Calculated properties

Compound  System  Theory  Remark  log10 of the net turnover frequency in s⁻¹ at 150 °C, neglecting competing reactions  log10 of the net turnover frequency in s⁻¹ at 250 °C, neglecting competing reactions  log10 of the net turnover frequency in s⁻¹ at 350 °C, neglecting competing reactions
amorphous SiO2 with 4.1 OH per nm²  reaction Ru(chd)(CO)3 → Ru(chd)(CO)2* + CO (Ru(chd)(CO)3 = tricarbonyl(1,3-cyclohexadiene)ruthenium) at a full inhibitor layer of bis(dimethylamino)dimethylsilane (bound by SiMe2(NMe2)2 + H* → SiC4H12N* + C2H7N; 2.1 per nm²), less one molecule per cell,, 1.45 nm² cell, gas at 10 Pa  transition-state theory on ωB97M-V//r²SCAN+rVV10  not checked against measurements; one patch of a glass that a learned potential made; the reference layer relaxed to a lower form; the slab has a lower form; with estimated vibrations  -8.2  -6.6  -5.5